DFT results

aqueous conversion of [Ru(C6H4O2)2(H2O)2]⁻ (octahedral, doublet, ligand bound by 4 phenolic O) to [Ru(C6H4O2)(C6H5O2)(OH)(H2O)2]⁻ (octahedral, doublet, ligand bound by 3 phenolic O, protonated at phenolic O), balanced by liquid water; ligand, in any protonation state: catecholate by PBE0-D3(BJ)/SMD//B3LYP-D4 with no outer waters (remark: not checked against measurements) → standard Gibbs energy change at 25 °C 28.3 kJ/mol
aqueous conversion of C8H5O4⁻ (singlet, protonated at carboxyl O) to C8H5O4⁻ (singlet, closed by a hydrogen bond from an acidic OH to another of its oxygens, protonated at carboxyl O), ligand, in any protonation state: phthalate by ωB97M-V/SMD//B3LYP-D4 with no outer waters (remark: not checked against measurements) → standard Gibbs energy change at 25 °C -19.1 kJ/mol
aqueous conversion of [Ti(OH)3(H2O)3] (octahedral, doublet) to [Ti(OH)3(H2O)] (tetrahedral, doublet), equation balanced using liquid H2O by PBE0-D3(BJ)/SMD//B3LYP-D4 with no outer waters (remark: not checked against measurements) → standard Gibbs energy change at 25 °C 9.0 kJ/mol
aqueous conversion of [SiO(H2SiO4)(OH)2]²⁻ (tetrahedral, singlet, ligand bound by 1 O, protonated at O ×2) to [Si(H2SiO4)(OH)4]²⁻ (trigonal bipyramidal, singlet, ligand bound by 1 O, protonated at O ×2), balanced by liquid water; ligand, in any protonation state: silicate by ωB97M-V/SMD//B3LYP-D4 with no outer waters (remark: not checked against measurements) → standard Gibbs energy change at 25 °C 22.5 kJ/mol